* ilmenite cadmium metastannate: r2SCAN meta-GGA total magnetic moment per atom 0.00 Bohr magnetons per atom
* NbV2O7 (space group Pa-3): r2SCAN meta-GGA (remark: the magnetic order is undecided) maximum local magnetic moment 0.26 Bohr magnetons, μ0M 0.06 T, magnitude of the spin polarization at the Fermi level 60 %, energy of the lowest non-ferromagnetic order relative to the ferromagnetic state 4 meV per magnetic atom
* Ni9Ge (space group Pmmm): r2SCAN meta-GGA crystal density 9.22 g/cm³, energy above the convex hull of competing phases 85 meV/atom, cohesion energy 4.59 eV/atom, DOS at the Fermi level 1.13 per eV per atom
* BiBO3 (bismuth orthoborate) (space group R-3c): r²SCAN+rVV10 crystal density 6.88 g/cm³, energy above the convex hull of competing phases 27 meV/atom, cohesion energy 5.46 eV/atom
* ScPS4 (scandium thiophosphate) (space group P21/c): r2SCAN meta-GGA B0 10 GPa
* K2Fe2O3 (space group P21/c): r²SCAN+U maximum local magnetic moment 3.22 Bohr magnetons, μ0M 0.00 T, energy of the lowest non-ferromagnetic order relative to the ferromagnetic state -84 meV per magnetic atom
* Al2MoO6 (space group P42/mnm), no spin: r2SCAN meta-GGA atomic volume 9.6 Å³/atom
* BiPtGaSe4 (space group C2/m), spin-unpolarized: r²SCAN+rVV10 atomic volume 24.5 Å³/atom
* LaTe3 (lanthanum tritelluride) (space group Cmcm): r²SCAN+rVV10 ΔEf -1.25 eV/atom
* chalcopyrite MgGeSb2: r2SCAN meta-GGA ΔEf -0.14 eV/atom
* SrRuO5 (space group Cc): r2SCAN meta-GGA crystal density 3.93 g/cm³, energy above the convex hull of competing phases 199 meV/atom, cohesion energy 4.54 eV/atom
* CoMoN2 (space group P63/mmc): r2SCAN meta-GGA crystal density 7.96 g/cm³, energy above the convex hull of competing phases 102 meV/atom, cohesion energy 5.24 eV/atom